First-principles data

## film of tetragonal BaZrN2(001) on hexagonal BaAgP(10-10)
r2SCAN+rVV10 results
separation work: 0.72 J/m2
minimum interfacial distance: 2.25 angstrom
dipole potential step across the interface: -1.83 eV

## Im-3m K(110) on Pm-3m NiAl(110)
r2SCAN+rVV10 results
separation work: 1.01 J/m2
minimum interfacial distance: 3.04 angstrom
contact potential difference V_CPD: -2.52 eV

## film of cubic NiAl(110) on tetragonal Cu2CdSnTe4(001)
r2SCAN+rVV10 results
remark: this method failed a lab check: work of separation
separation work: 1.26 J/m2

## Cr(110) on Sn-ended CaSnO3(010) (orthorhombic perovskite structure)
r2SCAN+rVV10 results
remark: the interface didn't stay intact; this method failed a lab check: a work of adhesion's change between two substrates
ideal work of separation (W_sep): 3.28 J/m2
work of adhesion Wad (at most 2γ_metal): 3.28 J/m2
contact angle (CA): 87 deg

## film of tetragonal SrHCl(001) on tetragonal Cu2ZnSiTe4(001)
r2SCAN+rVV10 results
separation work: 0.44 J/m2
minimum interfacial distance: 2.37 angstrom
dipole potential step across the interface: -0.45 eV

## F-43m AlAs(100) on P42/mnm MgF2(100)
r2SCAN+rVV10 results
separation work: 1.07 J/m2
minimum interfacial distance: 1.73 angstrom
dipole potential step across the interface: 1.22 eV

## film of orthorhombic RuP2(101) on orthorhombic Sr3As4(110)
r2SCAN+rVV10 results
separation work: 1.32 J/m2
minimum interfacial distance: 2.33 angstrom
dipole potential step across the interface: 1.24 eV

## film of cubic InSb(110) on tetragonal Si3Ge(112) [diamond structure (110)]
r2SCAN+rVV10 results
separation work: 1.39 J/m2
minimum interfacial distance: 2.56 angstrom
dipole potential step across the interface: -0.63 eV

## film of cubic TaC(100) on SiC(110) (F-43m)
r2SCAN+rVV10 results
remark: this method failed a lab check: work of separation
separation work: 2.11 J/m2

## film of cubic Ir(111) on rhombohedral Sb(0001)
r2SCAN+rVV10 results
separation work: 2.25 J/m2
minimum interfacial distance: 2.54 angstrom
contact potential difference V_CPD: 1.27 eV

## film of cubic LaRh2(110) on cubic SiGe(110)
r2SCAN+rVV10 results
remark: this method failed a lab check: work of separation
separation work: 3.38 J/m2

## F-43m BN(100) on I-42d MgGeAs2(001)
r2SCAN+rVV10 results
separation work: 1.53 J/m2
minimum interfacial distance: 1.95 angstrom
dipole potential step across the interface: 0.36 eV

## film of rhombohedral Pt3Te4(0001) on tetragonal Fe2B(101)
r2SCAN+rVV10 results
separation work: 1.45 J/m2
minimum interfacial distance: 2.52 angstrom
contact potential difference V_CPD: 0.53 eV

## film of orthorhombic HfGe2(001) on TiSi2(111) (Fddd)
r2SCAN+rVV10 results
separation work: 1.81 J/m2
minimum interfacial distance: 2.40 angstrom
contact potential difference V_CPD: -0.18 eV

## film of rhombohedral RbNdO2(0001) on rhombohedral Sb2Te3(0001)
r2SCAN+rVV10 results
separation work: 0.28 J/m2
minimum interfacial distance: 3.72 angstrom
dipole potential step across the interface: -2.39 eV

## film of cubic Cr(100) on InSe(0001) (P6_3/mmc)
r2SCAN+rVV10 results
remark: this method failed a lab check: work of separation
separation work: 1.23 J/m2

## Co(0001) on TaN-ended Ta2N(−12−11) (ε-Fe2N structure)
r2SCAN+rVV10 results
remark: this method failed its lab check
ideal work of separation (W_sep): 4.28 J/m2
work of adhesion Wad (at most 2γ_metal): 4.28 J/m2
contact angle (CA): 47 deg

## film of rhombohedral Ni3Se2(10-11) on tetragonal TiAlN2(001) [rock salt (100)]
r2SCAN+rVV10 results
separation work: 1.90 J/m2
minimum interfacial distance: 1.94 angstrom
contact potential difference V_CPD: 2.99 eV

## film of trigonal Ge2Sb2Te5(0001) on hexagonal MnTe(0001)
r2SCAN+rVV10 results
separation work: 0.21 J/m2
minimum interfacial distance: 4.04 angstrom
dipole potential step across the interface: -0.28 eV

## R-3m Bi(01-12) on Pnnm FeP2(010)
r2SCAN+rVV10 results
remark: this method failed a lab check: work of separation
separation work: 0.95 J/m2

## film of tetragonal Cu2HgSiTe4(001) on cubic Cu3TaTe4(100)
r2SCAN+rVV10 results
separation work: 0.79 J/m2
minimum interfacial distance: 2.57 angstrom
dipole potential step across the interface: 0.43 eV

## film of cubic Co2FeSi(110) on cubic GaP(110)
r2SCAN+rVV10 results
remark: this method failed a lab check: work of separation
separation work: 2.17 J/m2

## film of CuZn(110) on YVO4(110)
r2SCAN+rVV10 results
remark: this method failed a lab check: a work of adhesion's change between two substrates
ideal work of separation (W_sep): 0.56 J/m2
work of adhesion Wad (at most 2γ_metal): 0.56 J/m2
contact angle (CA): 131 deg

## film of cubic GaSb(100) on tetragonal MgSiAs2(101)
r2SCAN+rVV10 results
separation work: 1.17 J/m2
minimum interfacial distance: 2.45 angstrom
dipole potential step across the interface: 0.04 eV

## film of Tl(0001) on Li2O(111)
r2SCAN+rVV10 results
remark: this method failed a lab check: a work of adhesion's change between two substrates
ideal work of separation (W_sep): 0.36 J/m2
work of adhesion Wad (at most 2γ_metal): 0.36 J/m2
contact angle (CA): 104 deg

## Cmcm TlI(001) on Fm-3m LaP(100)
r2SCAN+rVV10 results
separation work: 0.56 J/m2
minimum interfacial distance: 3.05 angstrom
dipole potential step across the interface: 0.53 eV

## Cmc21 Mg2PN3(100) on P-3m1 CaCd2Sb2(10-11)
r2SCAN+rVV10 results
separation work: 0.75 J/m2
minimum interfacial distance: 2.28 angstrom
dipole potential step across the interface: -0.96 eV

## film of rhombohedral BaNiF6(11-20) on rhombohedral ZrCl2(0001)
r2SCAN+rVV10 results
separation work: 0.40 J/m2
minimum interfacial distance: 2.79 angstrom
dipole potential step across the interface: 2.78 eV

## P63/mmc Ta2GaC(0001) on 4H SiC(0001)A
r2SCAN+rVV10 results
remark: this method failed a lab check: work of separation
separation work: 5.44 J/m2

## film of Ta(110) on KBr(001)
r2SCAN+rVV10 results
remark: this method failed a lab check: a work of adhesion's change between two substrates
ideal work of separation (W_sep): 0.44 J/m2
work of adhesion Wad (at most 2γ_metal): 0.44 J/m2
contact angle (CA): 148 deg

## film of cubic NdHg(110) on cubic ScAuSn(110)
r2SCAN+rVV10 results
remark: this method failed a lab check: work of separation
separation work: 2.23 J/m2

## film of Tl(0001) on MoSi2(101)
r2SCAN+rVV10 results
ideal work of separation (W_sep): 1.48 J/m2
work of adhesion Wad (at most 2γ_metal): 0.94 J/m2
contact angle (CA): 0 deg
interlayer distance at the interface: 2.29 angstrom